TcO$_{3}$ (technetium(VI) oxide) (#221) / r²SCAN / bulk elastic modulus: 236 GPa